Computed values

| Crystal | System | Functional | Remark | Result |
|---|---|---|---|---|
| t-Hf0.5Zr0.5O2 (101) slab in vacuum (P42/nmc, 6 cation layers) | indexed on a 3.6 × 3.6 × 5.2 Å cell, Hf and Zr in alternate planes, bare, doped with 2 N for O and 1 O vacancy per 45 Å² cell, dopants in the middle layers | r2SCAN+rVV10 | not checked against measurements; the doped film is only metastable; the k-mesh can miss a band edge | IE (higher-E_vac face) 6.84 eV; ionization energy of the surface with the lower vacuum level 6.35 eV; electron affinity (EA) at the higher-vacuum-level face 3.15 eV; electron affinity relative to the lower of the film's two vacuum levels 2.66 eV; theoretical electronic band gap (counting any surface states) 3.69 eV |
| t-HfO2 (101) slab in vacuum (P42/nmc, 5 cation layers) | hkl in the 3.6 × 3.6 × 5.2 Å cell setting, 2 H2O/45 Å² adsorbed on each face | r2SCAN+rVV10 | the same calculation in HSE06 missed its lab check; it may have no barrier to the lower form; sensitive to the arrangement of H; only metastable; the k-mesh can miss a band edge | E_vac − E_VBM(bulk) averaged over both surfaces 7.38 eV |
| vacuum-separated ZrO2 (100) slab containing 2 cation layers and constructed from the monoclinic structure (space group P21/c) | without adsorbed species | r2SCAN+rVV10 | not checked against measurements; the k-mesh can miss a band edge | ionization energy averaged over both surfaces 7.62 eV; E_vac − E_CBM averaged over both faces 3.69 eV; theoretical electronic band gap (counting any surface states) 3.94 eV |